1. bare Ru(0001), band of the rock of CH3 bonded to C (mixed with the twist of CH2 bonded to C and S; the higher in wavenumber of 2 such; one mode per cell) at the reacting site after the step EtSH → SEt* + H* (EtSH dissociates at a bond to H), 1.0 nm² cell: rev-vdW-DF2 (remark: not checked against measurements; the product may have lower forms) integrated IR absorption intensity per cell, polarised along the surface normal 0.0 km/mol